First-principles data

Task: estimate the DFT-PBEsol result for tetragonal ordered InTe$_{0.6}$S$_{0.4}$ [No. 139] (uniaxial [100] strain of -4.5%, laterally clamped).
Answer: electronic DOS in a window of about ±0.2 eV centered on the Fermi energy 0.396 states/eV per atom, strain energy 13.13 meV atom⁻¹ and uniaxial stress σ (positive in tension) -3.670 GPa

Q: What does optB88-vdW give for FeB-type SiTi [No. 62] (biaxially strained by -1.5% in the (001) plane)?
A: The electronic DOS in a window of about ±0.2 eV centered on the Fermi energy is 0.319 states/eV per atom.

Task: estimate the DFT-PBEsol result for tetragonal Al$_{3}$AuLa [No. 107] (at the lattice parameters of LaCuAl$_{3}$).
Answer: electronic DOS in a window of about ±0.2 eV centered on the Fermi energy 0.252 states/eV per atom

Q: What does DFT (LDA) give for cubic HgSr [No. 221]?
A: The electronic DOS in a window of about ±0.2 eV centered on the Fermi energy is 0.574 states/eV per atom and the avg. Fermi velocity v$_{F}$ is 6.649 10⁵ m/s.

Task: estimate the DFT-PBEsol result for V2SeS [P-6m2].
Answer: electronic DOS in a window of about ±0.2 eV centered on the Fermi energy 0.856 states/eV per atom and avg. Fermi velocity v$_{F}$ 3.079 10⁵ m/s

Task: estimate the DFT (LDA) result for monoclinic CoNiSi$_{4}$Zr$_{2}$ [No. 6].
Answer: electronic DOS in a window of about ±0.2 eV centered on the Fermi energy 0.348 states/eV per atom

Q: What does optB88-vdW give for trigonal C$_{3}$Ge$_{2}$Sn$_{5}$ [No. 156]?
A: The electronic DOS in a window of about ±0.2 eV centered on the Fermi energy is 0.244 states/eV per atom.

Q: What does DFT-r2SCAN give for hexagonal CdZn$_{2}$ [No. 191]?
A: The electronic DOS in a window of about ±0.2 eV centered on the Fermi energy is 0.267 states/eV per atom.